Computed values

Within HSE06, MgZn2N2 (space group P-3m1, No. 164) is found to have a calculated band gap E_g of 1.45 eV.

Within HSE06, CsPaS3 (space group P6_3/mmc, No. 194) is found to have a calculated band gap E_g of 2.10 eV.

Nb2MoB8 (space group C2/m) was studied in PBE, where its density ρ equals 5.85 g cm⁻³, its cohesive energy equals 6.90 eV atom⁻¹ and its N(E_F) equals 0.04 per eV per atom.

Cs2NaFeCl6 (space group R3m) was studied in r2SCAN+U+rVV10, where its net magnetic moment μ equals 0.00 μB/atom.

Within r2SCAN, UCuPO (space group P4/nmm, No. 129) is found to have an E_f of -1.86 eV atom⁻¹.

UB (space group C2/m, No. 12) was studied in r2SCAN, where its V/N equals 13.2 Å^3/atom.

Within PBE, TaRe (space group Fd-3m) is found to have a density ρ of 18.67 g cm⁻³, a cohesive energy of 8.16 eV atom⁻¹ and a N(E_F) of 0.75 per eV per atom.

Within PBEsol, LiZnF3 (space group Cm) is found to have a V/N of 10.8 Å^3/atom.

K3Ti2F9 (space group C2, No. 5) was studied in r2SCAN+U, where its density ρ equals 3.14 g cm⁻³ and its formation energy with respect to competing phases equals 12 meV atom⁻¹.

Within HSE06, Cu3TaSeS3 (space group R3m, No. 160) is found to have a net magnetic moment μ of 0.00 μB/atom.

Within PBEsol+DMFT at 600 K, paramagnetic, CuCrF6 (space group R-3, No. 148) (double counting: following, kelvin: 600) is found to have a largest long-lived local moment along one axis in paramagnetic DMFT of 2.9 Bohr magnetons and a largest unscreened (instantaneous) local moment along one axis within DMFT of 3.05 Bohr magnetons.

Within HSE06, RbNb2WRe3Te6 (space group Pm, No. 6) is found to have a calculated minimum direct band gap of 1.19 eV.

ErRhIrSi2 (space group P4/nmm) was studied in PBE, where its density ρ equals 10.37 g cm⁻³, its formation energy with respect to competing phases equals 34 meV atom⁻¹ and its N(E_F) equals 0.50 per eV per atom.

LaCo (space group R-3m, No. 166) was studied in r2SCAN, where its V/N equals 25.8 Å^3/atom.

Within HSE06, K2NaScBi2 (space group Ibam, No. 72) is found to have a calculated minimum direct band gap of 1.52 eV.

Within r2SCAN, zirconium carbosulfide (space group R3m, No. 160) is found to have a shear modulus of 121 GPa and an E-modulus of 294 GPa.

Within r2SCAN, LiNi2O4 (space group Imma) is found to have an O p character of the valence band edge of 60 %.

KPt4Bi2 (space group R-3m) was studied in r2SCAN+rVV10, where its density ρ equals 12.79 g cm⁻³, its formation energy with respect to competing phases equals 39 meV atom⁻¹, its cohesive energy equals 4.58 eV atom⁻¹ and its N(E_F) equals 0.37 per eV per atom.

Ir3HgB2 (space group P6/mmm, No. 191) was studied in r2SCAN, where its bulk elastic modulus equals 255 GPa.

TiGeO3 (space group R-3) was studied in r2SCAN, where its V/N equals 14.5 Å^3/atom.

double perovskite Ca2CrReO6 was studied in r2SCAN, where its density ρ equals 6.15 g cm⁻³, its formation energy with respect to competing phases equals -23 meV atom⁻¹, its cohesive energy equals 5.82 eV atom⁻¹ and its N(E_F) equals 0.15 per eV per atom.

Within r2SCAN, Ca2Ag7 (space group Cmcm) is found to have a V/N of 20.4 Å^3/atom.

La7B2N9 (space group P3) was studied in r2SCANh, where its calculated band gap E_g equals 1.45 eV.

CaNiSb (space group P2_13, No. 198) was studied in r2SCAN, where its density ρ equals 5.28 g cm⁻³, its formation energy with respect to competing phases equals 115 meV atom⁻¹, its cohesive energy equals 3.73 eV atom⁻¹ and its N(E_F) equals 0.25 per eV per atom.